Calculated properties

When trisilylamine adsorbed on bare W(110) (coverage 0.88 per nm², reacted: split into Si3NH8 (on W) and H (on W), 1 Si-H bond opened) is calculated with vdW-DF2 (remark: the same calculation in r2SCAN+rVV10 missed its lab check; other products may be lower), the adsorption energy of the reacted state relative to the gas-phase molecule (negative if exothermic) is -3.18 eV.
We ran r2SCAN+rVV10 on Cl₂ adsorbed on the clean Ru(0001) surface (coverage 0.99 per nm², reacted: split into 2 × Cl (on Ru), 1 Cl-Cl bond opened) (remark: this method missed its lab check) and found that its adsorption energy of the reacted state relative to the gas-phase molecule (negative if exothermic) is -5.68 eV.
We ran HSE06-D3//r2SCAN+rVV10 on Ti(NMe2)4 adsorbed on Si(100)-(2×1), with one F on each dimer atom (coverage 0.85 per nm², reacted: split into TiC6H18N3F (with F from the surface, unbound) and C2H6N (on Si), 1 Ti-N bond opened) (remark: not checked against measurements; other products may be lower) and found that its adsorption energy of the reacted state relative to the gas-phase molecule (negative if exothermic) is -1.72 eV.
When atomic N adsorbed on amorphous Al2O3 with 7.2 OH per nm² (coverage 0.90 per nm², reacted: NH (with H from the surface, on O)) is calculated with rev-vdW-DF2//r2SCAN+rVV10 (remark: not checked against measurements; one small patch, and a learned potential made the glass; the surface is metastable, as it has a lower form; other products may be lower), the adsorption energy of the reacted state relative to the gas-phase molecule (negative if exothermic) is -2.56 eV.
We ran RPBE-D3//r2SCAN+rVV10 on SiMe3(NEt2) adsorbed on bare α-MoO3(010) (coverage 0.77 per nm², reacted: its Si on 1 O, rearranged, and in the adsorbate 1 Si-C bond opened and 1 C-N bond formed) (remark: not checked against measurements; electrons probably enter the slab's conduction band, so it's sensitive to the cell and method; other products may be lower) and found that its adsorption energy of the reacted state relative to the gas-phase molecule (negative if exothermic) is -1.95 eV.
When HBr adsorbed on the clean Ir(111) surface (coverage 0.98 per nm², reacted: split into Br (on Ir) and H (on Ir), 1 Br-H bond opened) is calculated with vdW-DF2 (remark: the same calculation in r2SCAN+rVV10 missed its lab check; other products may be lower), the adsorption energy of the reacted state relative to the gas-phase molecule (negative if exothermic) is -1.29 eV.
When SiH₄ precursor or reactant on an unpassivated β-Mo₂N(001) surface (coverage 0.69 per nm², reacted: split into SiH (on Mo) and 3 × H (on Mo), 3 Si-H bonds opened) is calculated with vdW-DF2 (remark: the same calculation in r2SCAN+rVV10 missed its lab check; the surface is metastable, as it has a lower form; other products may be lower), the adsorption energy of the reacted state relative to the gas-phase molecule (negative if exothermic) is -1.60 eV.
When ZnMe2 adsorbed on Si0.5Ge0.5(100)-(2×1), with one H on each dimer atom (coverage 0.82 per nm², reacted: split into ZnCH3 (on Ge) and CH3 (on Si), 1 Zn-C bond opened) is calculated with RPBE-D3//r2SCAN+rVV10 (remark: not checked against measurements; one random arrangement of the alloy; other products may be lower), the adsorption energy of the reacted state relative to the gas-phase molecule (negative if exothermic) is -0.69 eV.
When 2,2,6,6-tetramethyl-3,5-heptanedione (enol) adsorbed on bare Cu2O(111) (coverage 0.81 per nm², reacted: split into C11H19O2 (on Cu) and H (on O), 1 O-H bond opened) is calculated with HSE06-D3//r2SCAN+rVV10 (remark: other products may be lower), the adsorption energy of the reacted state relative to the gas-phase molecule (negative if exothermic) is -2.15 eV.
When NO at the H-terminated 4H-SiC(0001) surface, one H atom per topmost Si (coverage 1.02 per nm², reacted: NOH (with H from the surface, on Si)) is calculated with HSE06-D3//r2SCAN+rVV10 (remark: not checked against measurements; other products may be lower), the adsorption energy of the reacted state relative to the gas-phase molecule (negative if exothermic) is -1.29 eV.
We ran r2SCAN+rVV10 on O₂ on OH/H-terminated Ge(100)-(2×1), one of each per dimer, with the OH groups all on one side of the dimer row (coverage 0.78 per nm², reacted: 2 of its O on 1 Ge, inserted into a surface bond, and in the surface 1 Ge-Ge bond opened) (remark: not checked against measurements; other products may be lower) and found that its adsorption energy of the reacted state relative to the gas-phase molecule (negative if exothermic) is -1.54 eV.
When NH₂ on an a-HfO₂ surface with an OH density of 6.7 nm⁻² (coverage 0.84 per nm², reacted: NH3 (with H from the surface, on Hf)) is calculated with r2SCAN+rVV10 (remark: not checked against measurements; one small patch, and a learned potential made the glass; other products may be lower), the adsorption energy of the reacted state relative to the gas-phase molecule (negative if exothermic) is -1.15 eV.
We ran r2SCAN+rVV10 on F₂ precursor or reactant on an unpassivated β-Ga₂O₃(010) surface (coverage 0.73 per nm², reacted: split into 2 × F (on Ga), 1 F-F bond opened) (remark: not checked against measurements; the program warned about an electronic state; the gap nearly closes, so it's sensitive to the cell and method; the surface is metastable, as it has a lower form) and found that its adsorption energy of the reacted state relative to the gas-phase molecule (negative if exothermic) is -6.08 eV.
When Me3SiCl on pristine TiN(100) (coverage 0.86 per nm², reacted: split into SiC3H9 (on N and Ti) and Cl (on Ti), 1 Si-Cl bond opened) is calculated with vdW-DF2 (remark: the same calculation in r2SCAN+rVV10 missed its lab check; other products may be lower), the adsorption energy of the reacted state relative to the gas-phase molecule (negative if exothermic) is -0.92 eV.
When bis(N,N'-diisopropylacetamidinato)manganese adsorbed on α-cristobalite SiO2(101) with 4.9 single silanols per nm² (coverage 0.61 per nm², reacted: MnC16H36N4 (with H2 from the surface, on O), 2 Mn-N bonds opened) is calculated with HSE06-D3//r2SCAN+rVV10 (remark: the same calculation in r2SCAN+rVV10 missed its lab check; other products may be lower), the adsorption energy of the reacted state relative to the gas-phase molecule (negative if exothermic) is -3.42 eV.
When SiH₄ on pristine rutile-type TiO₂(110) (coverage 0.87 per nm², reacted: split into SiH3 (on O) and H (on O), 1 Si-H bond opened) is calculated with r2SCAN+rVV10 (remark: not checked against measurements; electrons probably enter the slab's conduction band, so it's sensitive to the cell and method; depends on the slab's thickness; other products may be lower), the adsorption energy of the reacted state relative to the gas-phase molecule (negative if exothermic) is -1.47 eV.
When MeSH adsorbed on Mo(110), with half a layer of O in threefold hollows (2×1) (coverage 0.89 per nm², reacted: split into CH3S (on Mo) and H (on Mo), 1 S-H bond opened) is calculated with RPBE (remark: not checked against measurements; other products may be lower), the adsorption energy of the reacted state relative to the gas-phase molecule (negative if exothermic) is -1.26 eV.
When O3 adsorbed on bare In0.5Ga0.5As(110) (coverage 0.69 per nm², reacted: split into O2 (on As and Ga) and O (on As and Ga), 1 O-O bond opened) is calculated with ωB97M-V//r2SCAN+rVV10 (remark: the same calculation in r2SCAN+rVV10 missed its lab check; the alloy is an ordered stand-in; other products may be lower), the adsorption energy of the reacted state relative to the gas-phase molecule (negative if exothermic) is -5.18 eV.
When trimethyl(pyrrolidino)silane adsorbed on bare Co(0001) (coverage 0.68 per nm², reacted: split into SiC6H14N (on Co) and CH3 (on Co), 1 Si-C bond opened) is calculated with vdW-DF2 (remark: the same calculation in r2SCAN+rVV10 missed its lab check; other products may be lower), the adsorption energy of the reacted state relative to the gas-phase molecule (negative if exothermic) is -0.33 eV.
We ran vdW-DF2 on SnCl₄ adsorbed on the clean Cu(111) surface (coverage 1.14 per nm², reacted: split into SnCl2 (on Cu) and 2 × Cl (on Cu), 2 Sn-Cl bonds opened) (remark: the same calculation in r2SCAN+rVV10 missed its lab check) and found that its adsorption energy of the reacted state relative to the gas-phase molecule (negative if exothermic) is -2.46 eV.
When ZrCp(NMe2)3 adsorbed on bare Ti(0001) (coverage 0.84 per nm², reacted: split into ZrC9H15N2 (on Ti), 4 × H (on Ti) and C2H4N (on Ti), 1 Zr-N and 4 C-H bonds opened) is calculated with vdW-DF2 (remark: the same calculation in r2SCAN+rVV10 missed its lab check; other products may be lower), the adsorption energy of the reacted state relative to the gas-phase molecule (negative if exothermic) is -7.25 eV.
When AlCl3 adsorbed on bare monoclinic ZrO2(-111) (coverage 0.75 per nm², reacted: split into AlCl2 (on O and Zr) and Cl (on Zr), 1 Al-Cl bond opened) is calculated with rev-vdW-DF2//r2SCAN+rVV10 (remark: not checked against measurements; counts from the monomer, though the vapour can be largely dimers; other products may be lower), the adsorption energy of the reacted state relative to the gas-phase molecule (negative if exothermic) is -3.08 eV.
When HBr adsorbed on hydroxylated wurtzite ZnO(10-10), with 3.0 terminal OH, 3.0 bridging OH and 3.0 H2O per nm² (coverage 0.75 per nm², reacted: split into Br (unbound) and H (on O), 1 Br-H bond opened) is calculated with HSE06-D3//r2SCAN+rVV10 (remark: not checked against measurements), the adsorption energy of the reacted state relative to the gas-phase molecule (negative if exothermic) is -1.48 eV.
We ran rev-vdW-DF2//r2SCAN+rVV10 on SiH₂I₂ adsorbed at the bare (110) facet of InP (coverage 0.68 per nm², reacted: split into SiH2I (on In and P) and I (on In), 1 I-Si bond opened) (remark: the same calculation in r2SCAN+rVV10 missed its lab check; other products may be lower) and found that its adsorption energy of the reacted state relative to the gas-phase molecule (negative if exothermic) is -1.82 eV.
When SiCl₄ adsorbed on the clean Nb(110) surface (coverage 0.81 per nm², reacted: split into SiCl (on Nb) and 3 × Cl (on Nb), 3 Si-Cl bonds opened) is calculated with vdW-DF2 (remark: the same calculation in r2SCAN+rVV10 missed its lab check; other products may be lower), the adsorption energy of the reacted state relative to the gas-phase molecule (negative if exothermic) is -5.62 eV.
We ran r2SCAN+rVV10 on ethanoic acid adsorbed on the clean (101̄0) face of AlN (coverage 1.08 per nm², reacted: split into C2H3O2 (on Al) and H (on N), 1 O-H bond opened) (remark: not checked against measurements; other products may be lower) and found that its adsorption energy of the reacted state relative to the gas-phase molecule (negative if exothermic) is -4.76 eV.
When acetic acid adsorbed on GaN(0001), with NH2 on three in four of the top Ga atoms and NH3 on the rest (coverage 0.95 per nm², reacted: split into C2H3O2 (unbound) and H (on N), 1 O-H bond opened) is calculated with r2SCAN+rVV10 (remark: not checked against measurements; the slab has an unscreened polarization field; other products may be lower), the adsorption energy of the reacted state relative to the gas-phase molecule (negative if exothermic) is -0.81 eV.
When SiH(NMe2)3 adsorbed on amorphous InGaZnO4 with 6.9 OH per nm² (coverage 0.86 per nm², reacted: split into SiC6H18N3 (on O) and H (on Ga), 1 Si-H bond opened) is calculated with rev-vdW-DF2//r2SCAN+rVV10 (remark: not checked against measurements; one small patch, and a learned potential made the glass; the surface is metastable, as it has a lower form; other products may be lower), the adsorption energy of the reacted state relative to the gas-phase molecule (negative if exothermic) is -1.98 eV.
When HCOOH on pristine rutile-type SnO₂(110) (coverage 0.78 per nm², reacted: split into CHO2 (on Sn) and H (on O), 1 O-H bond opened) is calculated with r2SCAN+rVV10 (remark: depends on the slab's thickness; other products may be lower), the adsorption energy of the reacted state relative to the gas-phase molecule (negative if exothermic) is -3.09 eV.
We ran vdW-DF2 on adsorption of PH₃ on Ta-terminated θ-TaN(0001) (bare) (coverage 1.12 per nm², reacted: split into PH (on Ta) and 2 × H (on Ta), 2 P-H bonds opened) (remark: the same calculation in r2SCAN+rVV10 missed its lab check; the surface is metastable, as it has a lower form; other products may be lower) and found that its adsorption energy of the reacted state relative to the gas-phase molecule (negative if exothermic) is -4.32 eV.
We ran r2SCAN+rVV10 on Ta(NMe2)5 adsorbed on β-Si3N4(0001) with 6.0 OH and 6.0 NH per nm² (coverage 0.67 per nm², reacted: TaC10H31N5 (with H from the surface, unbound)) (remark: not checked against measurements; the surface is metastable, as it has a lower form; other products may be lower) and found that its adsorption energy of the reacted state relative to the gas-phase molecule (negative if exothermic) is -1.33 eV.